Within HISS, missing oxygen atom in the amorphous InGaZnO4 network (N = 168 atoms, sample 4, EF − E_CBM = 0, with respect to ½O2) (remark: a learned potential made the glass; not checked against measurements; the highest saddle's energy is only estimated) is found to have a ΔEf(min) + ΔEm(long-range) for charge state +2 of 4.75 eV.